| Formula | Symmetry | Functional | Bulk modulus K [GPa] |
|---|---|---|---|
| K6 O8 Xe1 | No. 2 | DFT-r2SCAN | 29 |